Compound  System  Method  Remark  Result
gaseous Si(OH)(OEt)2  name: diethoxo(hydroxo)silicon  B2GP-PLYP-D3(BJ)//ωB97X-D3(BJ)  not checked against measurements  IP_vert 7.55 eV; adiabatic ionization energy 5.98 eV; vertical electron affinity 0.40 eV; AEA 1.33 eV; VDE of the anion 2.34 eV
gaseous Rh(C5Me5)(CO)2  name: dicarbonyl(pentamethylcyclopentadienyl)rhodium  r²SCAN-D4//ωB97X-D3(BJ)  not checked against measurements  IP_vert 6.70 eV; adiabatic ionization energy 6.59 eV; AEA 0.59 eV; VDE of the anion 1.17 eV
gaseous SiHFClI  name: chlorofluoroiodosilane  ωB97M-V//ωB97X-D3(BJ)  -  IP_vert 10.18 eV; adiabatic ionization energy 9.80 eV
gaseous GaH(NMe3)  name: hydrido(trimethylamine)gallium  ωB97M-V//ωB97X-D3(BJ)  not checked against measurements  IP_vert 7.07 eV; adiabatic ionization energy 6.70 eV
gaseous GeF3  name: trifluorogermyl radical  B2GP-PLYP-D3(BJ)//ωB97X-D3(BJ)  not checked against measurements  IP_vert 11.47 eV; adiabatic ionization energy 10.08 eV; vertical electron affinity 2.94 eV; AEA 3.74 eV; VDE of the anion 4.42 eV
gaseous Ru(OAc)3  name: tris(acetato)ruthenium  B2GP-PLYP-D3(BJ)//ωB97X-D3(BJ)  not checked against measurements  IP_vert 8.22 eV; adiabatic ionization energy 7.96 eV; vertical electron affinity 1.51 eV; AEA 1.80 eV; VDE of the anion 2.13 eV
gaseous SiH2(iBu)  name: dihydrido(isobutyl)silicon  B2GP-PLYP-D3(BJ)//ωB97X-D3(BJ)  not checked against measurements  IP_vert 7.85 eV; adiabatic ionization energy 6.74 eV; vertical electron affinity 0.52 eV; VDE of the anion 1.63 eV
gaseous Si2H3  name: disilenyl radical  r²SCAN-D4//ωB97X-D3(BJ)  not checked against measurements  IP_vert 8.55 eV; vertical electron affinity 2.12 eV; VDE of the anion 2.25 eV
gaseous RhCl(PF3)  name: chloro(trifluorophosphine)rhodium  ωB97M-V//ωB97X-D3(BJ)  not checked against measurements; a ground state's spin is unsure  IP_vert 9.73 eV; adiabatic ionization energy 8.68 eV; vertical electron affinity 2.69 eV; AEA 3.04 eV
gaseous Sn(OH)4  name: tetrahydroxotin  ωB97M-V//ωB97X-D3(BJ)  not checked against measurements  IP_vert 11.70 eV; adiabatic ionization energy 10.65 eV; vertical electron affinity 0.14 eV; AEA 1.05 eV; VDE of the anion 2.77 eV
gaseous SeCl(NCO)  name: chloro(isocyanato)selenium  PBE0-D3(BJ)//ωB97X-D3(BJ)  not checked against measurements  IP_vert 9.05 eV; adiabatic ionization energy 8.89 eV; vertical electron affinity 0.82 eV; AEA 2.36 eV; VDE of the anion 3.67 eV
gaseous GaH2  name: gallium dihydride  B2GP-PLYP-D3(BJ)//ωB97X-D3(BJ)  not checked against measurements  IP_vert 7.96 eV; adiabatic ionization energy 6.95 eV; vertical electron affinity 0.65 eV; AEA 1.08 eV; VDE of the anion 1.45 eV
gaseous S(OH)(OiPr)  name: hydroxo(isopropoxo)sulfur  PBE0-D3(BJ)//ωB97X-D3(BJ)  not checked against measurements  IP_vert 8.62 eV; adiabatic ionization energy 7.97 eV; adiabatic electron affinity (AEA) for forming the rearranged anion 1.24 eV; vertical detachment energy of the rearranged negative ion 2.10 eV
gaseous Mo(O)HCl  name: chlorohydridooxomolybdenum  B2GP-PLYP-D3(BJ)//ωB97X-D3(BJ)  not checked against measurements  IP_vert 9.60 eV; adiabatic ionisation potential (AIP) for forming the rearranged cation 8.72 eV; vertical electron affinity 1.57 eV; AEA 1.67 eV; VDE of the anion 1.70 eV
gaseous CHF2CF2CH2F  name: 1,1,2,2,3-pentafluoropropane  CCSD(T)//ωB97X-D3(BJ)  -  IP_vert 12.72 eV; adiabatic ionization energy 11.49 eV
gaseous RuBr4  name: ruthenium tetrabromide  ωB97M-V//ωB97X-D3(BJ)  not checked against measurements  IP_vert 9.30 eV; adiabatic ionization energy 9.27 eV; vertical electron affinity 3.18 eV